DFT results

With r²SCAN+rVV10, we obtain for TiMoS4 [P-6m2] (remark: doubtful) an electronic density of states near the Fermi level (within about 0.4 eV) of 0.172 states/eV per atom.
With r2SCAN, we obtain for rock-salt ZrN [Fm3̄m] an electronic density of states near the Fermi level (within about 0.4 eV) of 0.325 states/eV per atom.
Calculations on Nb₅TaN₆ [P6̄2m] with rSCAN yield an electronic density of states near the Fermi level (within about 0.4 eV) of 0.176 states/eV per atom.
With PBE, we obtain for GaV₂P [P6₃/mmc] an electronic density of states near the Fermi level (within about 0.4 eV) of 0.632 states/eV per atom.
With AM05, we obtain for TaVC₂ [R3̄m] an electronic density of states near the Fermi level (within about 0.4 eV) of 0.434 states/eV per atom.
With PBE, we obtain for VWSi2C4 [P3m1] (2 + 2 superlattice) an electronic density of states near the Fermi level (within about 0.4 eV) of 0.485 states/eV per atom.
Calculations on PdRh [P-3m1] (3 + 3 superlattice) with PBEsol yield an electronic density of states near the Fermi level (within about 0.4 eV) of 1.493 states/eV per atom, a Drude plasma energy ħω_p averaged over directions of 6.926 eV, an unscreened plasma energy in the basal plane of 7.359 eV, an unscreened plasma frequency along c of 5.966 eV, a bulk resistivity × MFP, directional mean of 5.026 10⁻¹⁶ Ω m² and a basal-plane ρλ of 4.340 10⁻¹⁶ Ω m².
Calculations on silver subfluoride (Ag2F) [P-3m1] with SCAN yield an electronic density of states near the Fermi level (within about 0.4 eV) of 0.112 states/eV per atom.
Calculations on SnTaSe₄ [P2/m] with PBE+D3(BJ) yield an electronic density of states near the Fermi level (within about 0.4 eV) of 0.363 states/eV per atom.
With PBE, we obtain for Nb₃Ta₃As₂P₄ [Pmm2] (2/2 superlattice) an electronic density of states near the Fermi level (within about 0.4 eV) of 0.234 states/eV per atom.
Calculations on NiPdGe2 [P21/m] (1 + 1 superlattice) with vdW-DF-cx yield an electronic density of states near the Fermi level (within about 0.4 eV) of 0.320 states/eV per atom.
Calculations on Ti₄LiNaO₆ [P3̄m1] (1/1 superlattice) with PBE (remark: doubtful: the average over energy may be far from the value at the Fermi level itself, and can even change the other way) yield an electronic density of states near the Fermi level (within about 0.4 eV) of 0.345 states/eV per atom.
Calculations on TaSbNb2C2S2 [Pmm2] (1 + 1 superlattice) with PBEsol yield an electronic density of states near the Fermi level (within about 0.4 eV) of 0.311 states/eV per atom.
Calculations on ZrHfH₄ [R3̄m] with r2SCAN yield an electronic density of states near the Fermi level (within about 0.4 eV) of 0.264 states/eV per atom.
With PBEsol, we obtain for WMoB₄ [P3̄m1] (4/4 superlattice) an electronic density of states near the Fermi level (within about 0.4 eV) of 0.288 states/eV per atom.
With WC, we obtain for PtNiPdFe [P4/mmm] (2/2 superlattice) an electronic density of states near the Fermi level (within about 0.4 eV) of 0.959 states/eV per atom, a spin polarisation in the vicinity of the Fermi level of -55.00 % and a maximum atom-resolved spin moment of 3.215 μ_B.